Calculated properties

Formula & Space group & System & Theory & Remark & Result \\
\hline
monoclinic Y-V-Ir-Rh compound Y2VIrRh2 & C2/m & - & DFT (LDA) & - & density of states within about 0.4 eV of the Fermi level 0.630 states/eV per atom \\
cubic Sc-Mn-Fe compound ScMnFe4 & F-43m & osmium replacing iron, 1/16 substitution & r²SCAN+rVV10 & - & substitution energy -0.53 eV \\
orthorhombic barium molybdenum fluoride (BaMo2F8) & Immm & - & mBEEF & not the ground state & largest spin moment on one atom 2.614 μB \\
monoclinic manganese tin oxide (Mn4SnO8) & C2/m & - & SCAN & not the ground state & largest spin moment on one atom 3.731 μB \\
Co3Pt3Ni2 & Immm & (100) surface, 9.1 Å film & DFT (LDA) & - & density of states within about 0.2 eV of the Fermi level 1.416 states/eV per atom; spin polarisation near the Fermi level -65.58 %; largest spin moment on one atom 1.906 μB \\
TaRhNiZn & I-4m2 & W substituting for Ta, 1 in 8 & DFT-PBEsol & - & substitution energy 1.30 eV \\
WGe2 & Fmmm & - & r²SCAN+SOC & - & volume 15.1 Å³ per atom \\
Pd-Cu compound Pd3Cu & - & (0001)-oriented slab, thickness of about 9 Å, with substitution of the outermost Cu by Au & DFT-r2SCAN & - & computed band gap 0.00 eV \\
monoclinic Pb2CN2BrCl & Cm & - & DFT-PBEsol & - & longitudinal speed of sound in a polycrystal 2.963 km/s; transverse speed of sound in a polycrystal 1.474 km/s; elastic Debye temperature 176.2 K \\
rhombohedral Sc-Ni-Cu-Ga compound Sc4NiCu2Ga & R-3m & - & PET-OMat-S (machine-learned potential) & - & elastic constant C44 36.42 GPa; Poisson's ratio (Hill average) 0.309; longitudinal speed of sound in a polycrystal 5.196 km/s; transverse speed of sound in a polycrystal 2.732 km/s; elastic Debye temperature 351.9 K \\
monoclinic gold niobium sulfide (AuNbS3) & P21/m & isolated sheet, 1 ML & HSE06+D3 & - & ionization potential 6.01 eV \\
tetragonal tantalum molybdenum nitride (TaMoN) & P4/nmm & cobalt replacing tantalum, 1/8 substitution & DFT-HSE06 & - & density of states within about 0.4 eV of the Fermi level 0.244 states/eV per atom; spin polarisation near the Fermi level -9.68 %; net spin moment of the cell 3.285 μB; largest spin moment on one atom 2.321 μB \\
Sr2H3B5O11 & C2 & N substituting for O (site 6 of 6), 1 in 22 & TM & - & net spin moment of the cell 1 μB; largest spin moment on one atom 0.519 μB \\
tetragonal Na2BeGeSe4 & I-4 & bismuth replacing germanium, 1/4 substitution & DFT-PBEsol & - & substitution energy 1.33 eV \\
ZnGa3Al12 & P4/mmm & neutral Ga vacancy (site 2 of 2), 32-atom cell & DFT-r2SCAN & - & density of states within about 0.4 eV of the Fermi level 0.382 states/eV per atom \\
rhombohedral magnesium platinum gallium oxide (Mg2PtGaO6) & R3 & germanium replacing gallium, 1/4 substitution & rev-vdW-DF2 & - & density of states within about 0.4 eV of the Fermi level 0.395 states/eV per atom \\
monoclinic OsSbTe(100) surface & P21/c & 12.1-Å-thick slab & optB88-vdW & doubtful: it includes the strain energy of another functional's geometry & surface energy 1.16 J/m² \\
triclinic Ti2Sn3SSe9 & P1 & neutral vacant tin site (site 2 of 3), 30-atom supercell & r²SCAN+D3(BJ) & - & density of states within about 0.4 eV of the Fermi level 0.348 states/eV per atom \\
monoclinic yttrium cobalt silicide (Y2CoSi2) & C2/m & (010)-oriented surface, 6.1-Å-thick slab & DFT-PBEsol & - & net moment 0.00 μB per atom \\
orthorhombic Hf-Zn-Ga compound Hf2Zn3Ga & Fmmm & indium replacing zinc (site 2 of 2), 1/18 substitution & DFT (LDA) & - & density of states within about 0.4 eV of the Fermi level 0.427 states/eV per atom \\
tetragonal magnesium cadmium mercury selenide (MgCd2Hg2Se5) & I-4m2 & (100)-oriented surface, 8.6-Å-thick slab & DFT-PBEsol & - & ionization potential 5.54 eV \\
4H hexagonal Ag & - & gallium at a substitutional site (site 2 of 2), with 2.78% gallium & DFT-r2SCAN & - & lattice constant a 2.900 Å; lattice constant c 9.485 Å; mean distance from the doped site to its 12 nearest neighbours 2.886 Å; change in volume per atom -0.251 % \\
monoclinic sodium bismuth tungsten oxide (NaBiW2O8) & C2/m & - & DFT-HSE06 & - & mean distance from Na to its 2 nearest neighbours 2.318 Å \\
hexagonal Ti-Sn compound Ti5Sn3 & P63/mcm & hafnium replacing titanium (15-fold site), 1/20 substitution & r²SCAN+SOC & - & density of states within about 0.4 eV of the Fermi level 0.820 states/eV per atom \\
tetragonal Ir-Co compound IrCo8(001) surface & I4/mmm & 3.5-Å-thick slab & DFT-r2SCAN & - & net moment 1.85 μB per atom \\
monoclinic MgZn3S2Te2 & Pm & neutral vacant zinc site (site 2 of 3), 32-atom supercell & DFT-r2SCAN & - & mean outward shift of the defect site's first shell of neighbours 0.056 Å; largest shift of a host atom 0.168 Å \\
Cs3SO4F & P-43m & neutral H interstitial, 36-atom cell, from the pure elements & DFT-HSE06 & doubtful: it includes the strain energy of another functional's geometry & defect formation energy 2.62 eV \\
orthorhombic Si3C2Ge(100) surface & Pmn21 & 7.8-Å-thick slab & DFT (LDA) & - & computed smallest direct gap 0.367 eV \\
hexagonal vanadium zinc nitride (V2ZnN) & P63/mmc & (10-10)-oriented surface, 12.4-Å-thick slab & DFT-r2SCAN & - & density of states within about 0.2 eV of the Fermi level 0.590 states/eV per atom \\
Sc2TiO5 & Cmcm & (001) surface, 20.0 Å film & DFT (LDA) & - & electron affinity 4.38 eV \\
Sc5SbSe5 & - & (100)-oriented slab, film thickness ~12 Å, plane indexed on the ordered lattice, In replacing the outermost Sc atoms & DFT-r2SCAN & doubtful & work function 5.25 eV \\
trigonal gold silver fluoride (AuAgF6) & P312 & sulfur replacing fluorine, 1/18 substitution & RS-DDH & - & computed widest gap near the Fermi level 2.210 eV; computed gap between filled and empty levels 2.210 eV; net spin moment of the cell 1 μB; largest spin moment on one atom 0.590 μB \\